ωB97M-V/SMD//B3LYP-D4 predicts that the third saddle point along the reaction coordinate for Sc–O cleavage by HF₂⁻ in water (Sc₂O₃ modeled as a ScF₂(H₂O)-OSc(OH)₂(H₂O) cluster) (3 further explicit waters, etchant at 1 mol/L, a path on which the metal first binds the new group; at this point: 2 H transfers) has a Sc-O Wiberg bond order (bond to the leaving group) of 0.21, an intrinsic atomic orbital charge on the central Sc of 1.44 e and an intrinsic atomic orbital charge on the leaving O of -0.71 e.